Calculated properties

DFT (r2SCAN) run on Mg2GeSe4 (Fd-3m, #227), P = 1.5 GPa (remark: without LO-TO splitting) finished: maximum zone-center phonon frequency (no LO-TO splitting) = 329 cm-1
hybrid DFT (HSE06) run on Ge7Sb (R3m, #160) (remark: doubtful) finished: density of states within about 0.4 eV of the Fermi energy = 0.301 states/eV per atom